NiAs-type zirconium monotelluride was studied in PBEsol, where its basal-plane resistivity due to electron-phonon scattering at 300 K equals 31.25 μΩ-cm, its ρ$_{c}$ (phonon-limited, 300 K) equals 27.59 μΩ-cm, its EPC constant λ equals 0.198 and its mean free path of electrons at 300 K equals 12.47 nm.

RuTi2C2N (P-3m1) was studied in LDA (remark: doubtful: it includes the strain energy of another functional's geometry), where its heat of formation equals -0.75 eV/atom.